r2SCAN gives Ta2CuP in P21/m an average Bader volume of Ta of 14.4 Å3, an average Bader volume of Cu of 12.9 Å3 and an average Bader volume of P of 16.2 Å3.